| formula | symmetry | method | remark | magnetization M [μ_B/atom] |
|---|---|---|---|---|
| RbSmO$_2$ | R-3m | r2SCAN | 4f moments left out | 0.0 |